Simulation summary

| formula | space group | functional | birefringence | refractive index | experiment |
|---|---|---|---|---|---|
| ScHf2TaO8 | Immm | PBE0, of the electrons alone, at long wavelengths | 0.100 | 2.056 | - |
| monoclinic YAM | - | r2SCAN0, of the electrons alone, at long wavelengths | 0.027 | 1.779 | Y4Al2O9 (phase not stated): refractive index 1.76 (sputtered film, middle of transparent range) |